First-principles data

Formula & Space group & Case & Theory & Density of states within about 0.2 eV of the Fermi level [states/eV per atom] \\
\hline
AuZnGe(110) & F$\bar{4}$3m, cubic & 10.7 Å film & PBEsol & 0.275 \\